{"compound": "Ta2Ge", "space_group": "I4/mcm", "system": "(1 0 1) surface plane, t_film = 6.0 Å", "method": "r2SCAN", "mean distance to the nearest neighbour [Å]": 2.585, "distance between the film's outermost nuclei [Å]": 4.644, "shortest distance between two atoms [Å]": 2.535}
{"compound": "TiCuAl2", "space_group": "R-3m", "system": "(11-20) surface, 4.2 Å film", "method": "r2SCAN", "mean distance to the nearest neighbour [Å]": 2.560, "distance between the film's outermost nuclei [Å]": 2.809, "shortest distance between two atoms [Å]": 2.431}
{"compound": "KN3", "space_group": "R-3m", "system": "(10-10) surface plane, t_film = 10.7 Å", "method": "HSE06", "mean distance to the nearest neighbour [Å]": 1.555, "distance between the film's outermost nuclei [Å]": 9.896, "shortest distance between two atoms [Å]": 1.158}
{"compound": "Co2Ir3Ru2", "space_group": "C2/m", "system": "(1 0 0) surface plane, t_film = 8.7 Å", "method": "r2SCAN", "mean distance to the nearest neighbour [Å]": 2.532, "distance between the film's outermost nuclei [Å]": 7.804, "shortest distance between two atoms [Å]": 2.476}
{"compound": "Be2SnGeP4", "space_group": "I-4", "system": "(100) surface, 5.3 Å film", "method": "r2SCAN", "mean distance to the nearest neighbour [Å]": 2.184, "distance between the film's outermost nuclei [Å]": 4.678, "shortest distance between two atoms [Å]": 2.053}
{"compound": "Sn4CuAu2", "space_group": "C2/m", "system": "(0 0 1) surface plane, t_film = 11.7 Å", "method": "r2SCAN", "mean distance to the nearest neighbour [Å]": 2.696, "distance between the film's outermost nuclei [Å]": 9.247, "shortest distance between two atoms [Å]": 2.664}
{"compound": "In3BAs2Sb2", "space_group": "Cm", "system": "(010) surface, 10.5 Å film", "method": "r2SCAN", "mean distance to the nearest neighbour [Å]": 2.399, "distance between the film's outermost nuclei [Å]": 9.128, "shortest distance between two atoms [Å]": 2.009}
{"compound": "WTa5", "space_group": "Cmmm", "system": "(0 1 0) surface plane, t_film = 13.8 Å", "method": "r2SCAN", "mean distance to the nearest neighbour [Å]": 2.780, "distance between the film's outermost nuclei [Å]": 11.51, "shortest distance between two atoms [Å]": 2.736}